* W(110) (clean surface), triethylaluminium adsorbed on a full inhibitor layer of aniline (bound by aniline → C6H6N* + ½ H2; 2.7 per nm²), 1.48 nm² surface unit cell: r²SCAN+rVV10 (remark: not checked against measurements) molecular adsorption energy (negative if bound) -1.42 eV
* clean TiN(100) surface, reaction [C11H19O2]* + Ru(tmm)(CO)3 → [C11H19O2]Ru(tmm)(CO)2* + CO (Ru(tmm)(CO)3 = tricarbonyl(trimethylenemethane)ruthenium) at a full inhibitor layer of 2,2,6,6-tetramethyl-3,5-heptanedione (enol) (bound by Hthd → C11H19O2* + ½ H2; 1.7 per nm²), 1.78 nm² surface unit cell: rev-vdW-DF2//r²SCAN+rVV10 (remark: not checked against measurements; from a constrained structure, not a true saddle) transition-state energy (relative to the separated reactants) 4.19 eV, activation barrier (from the adsorbed state) 4.56 eV
* bare Ru(0001), HfCl4 adsorbed on a full inhibitor layer of ethanol (bound by EtOH → C2H5O* + ½ H2; 5.7 per nm²), 1.57 nm² cell, gas at 10 Pa: transition-state theory on optB88-vdW//r²SCAN+rVV10 (remark: not checked against measurements; it binds more strongly between the inhibitors; with estimated vibrations) log10 of the equilibrium fractional coverage by the intact molecule, ignoring reactions (250 °C) -8.9
* Cu(111) (clean surface), Mo(C6H6)2 adsorbed, 0.88 nm² surface unit cell: transition-state theory on optB88-vdW//r²SCAN+rVV10 (remark: not checked against measurements; a structure isn't fully relaxed) Arrhenius activation energy of molecular desorption (250 °C) 0.97 eV, log10 of the rate constant of molecular desorption in s⁻¹ (150 °C) 4.4, log10 of the rate constant of molecular desorption in s⁻¹ (250 °C) 6.6, log10 of the rate constant of molecular desorption in s⁻¹ (350 °C) 8.1, log10 of the rate constant of molecular desorption in s⁻¹ (450 °C) 9.2
* amorphous WO3 with 4.1 OH per nm² (a model of tungsten's native oxide), carrying the product of O-H* + Ru(C6H6)(chd) → O-Ru(C6H6)(chd·H)*, reaction Ru(C6H6)(chd·H)* + H2 → RuH(C6H6)* + chd·H2, 1.46 nm² surface unit cell: optB88-vdW//r²SCAN+rVV10 (remark: not checked against measurements; a lower path may exist; one patch of a glass that a learned potential made) activation barrier (from the adsorbed state) 0.63 eV, transition-state energy (relative to the separated reactants) 0.50 eV
* β-Si3N4(0001) with 6.0 Cl and 6.0 NH per nm², reaction Cl* + RuO4 → RuO4Cl* (bound by one of its O in the place of that Cl), 1.50 nm² cell: r²SCAN+rVV10 length of the new Ru-Cl bond in the product 2.43 Å, length of the new O-Si bond in the product 1.65 Å
* Mo(110) (clean surface), reaction [C7H15F3NSi]* + MoCl5 → Cl* + [C7H15F3NSi]MoCl4* at a full inhibitor layer of (dimethylamino)dimethyl(3,3,3-trifluoropropyl)silane (bound by SiMe2(C2H4CF3)(NMe2) → SiC7H15NF3* + ½ H2; 2.0 per nm²), at a gas pressure of 10 Pa, in a 1.54 nm² simulation cell: transition-state theory on optB88-vdW//r²SCAN+rVV10 (remark: not checked against measurements; from a constrained structure, not a true saddle; the adsorbed precursor is ionized, so this holds only at about one per cell; the top may be a constrained point on the way into the layer; with estimated vibrations) Arrhenius activation energy of the reaction from the adsorbed state (400 °C) 0.66 eV, log10 of the rate constant of the reaction from the adsorbed state in s⁻¹ (400 °C) 7.3
* w-CoO(0001) with a bridging OH density of 5.7 × 10¹⁴ cm⁻² (Co native oxide model), tricarbonyl(trimethylenemethane)ruthenium adsorbed on a full inhibitor layer of butylphosphonic acid (bound by BuPO3H2 → PC4H10O3* + H*; 2.8 per nm²), at a gas pressure of 10 Pa, in a 1.40 nm² simulation cell: transition-state theory on HSE06-D3(BJ)//r²SCAN+rVV10 (remark: not checked against measurements; with estimated vibrations) log10 of the equilibrium fractional coverage by the intact molecule, ignoring reactions (250 °C) -8.5
* amorphous MoO3 slab with a surface OH density of 4.1 per nm², modeling the native oxide on molybdenum, reaction O-[C3H9Si]* + MoCl5 → O-MoCl4* + [C3H9Si]Cl at a full inhibitor layer of (dimethylamino)trimethylsilane (bound by SiMe3(NMe2) + H* → SiC3H9* + C2H7N; 2.7 per nm²), less one molecule per cell,, at a gas pressure of 10 Pa, in a 1.46 nm² simulation cell: transition-state theory on r²SCAN+rVV10 (remark: not checked against measurements; a product has no bond to the surface, and might desorb; a surface atom is drawn up, over an unknown barrier; its electronic state is in doubt; may be too low, as electrons probably enter the slab's coarsely sampled conduction band; one patch of a glass that a learned potential made; other bonds change too; with estimated vibrations) log10 of the net rate per site in s⁻¹, ignoring competing reactions (250 °C) -18.4, log10 of the net rate per site in s⁻¹, ignoring competing reactions (400 °C) -14.4, log10 of the net rate per site in s⁻¹, ignoring competing reactions (550 °C) -11.8
* Co(0001) (clean surface), reaction Hf(NMe2)4 → Hf(NMe2)3* + NMe2* (Hf(NMe2)4 = tetrakis(dimethylamido)hafnium) at a full inhibitor layer of butanal (bound by butanal → C4H7O* + ½ H2; 6.1 per nm²), less one molecule per cell,, at a gas pressure of 10 Pa, in a 1.47 nm² simulation cell: transition-state theory on r²SCAN+rVV10 (remark: not checked against measurements; a structure isn't fully relaxed; from a constrained structure, not a true saddle; the reference layer relaxed to a lower form; with estimated vibrations) log10 of the prefactor of the reaction from the adsorbed state in s⁻¹ (250 °C) 9.9, log10 of the rate constant of the reaction from the adsorbed state in s⁻¹ (250 °C) -29.9
* amorphous SiO2 with 4.1 OH/nm², H2O adsorbed on a full inhibitor layer of octylphosphonic acid (bound by OctPO3H2 + OH* → PC8H18O3* + H2O; 4.1 per nm²), at a gas pressure of 10 Pa, in a 1.45 nm² simulation cell: transition-state theory on rev-vdW-DF2//r²SCAN+rVV10 (remark: r2SCAN+rVV10 missed its lab check on layers' densities and losses; one patch of a glass that a learned potential made; the reference surface relaxed to a lower form; the slab has a lower form) log10 of the equilibrium fractional coverage by the intact molecule, ignoring reactions (250 °C) -5.3
* clean TiC(100) surface, reaction Ru(dmbd)(CO)3 → C9H9O3Ru* + H* (by C-H scission; Ru(dmbd)(CO)3 = tricarbonyl(2,3-dimethylbutadiene)ruthenium), 1.21 nm² surface unit cell: optB88-vdW//r²SCAN+rVV10 (remark: r2SCAN+rVV10 missed its lab check on barriers) activation barrier (from the adsorbed state) 1.44 eV, transition-state energy (relative to the separated reactants) -0.38 eV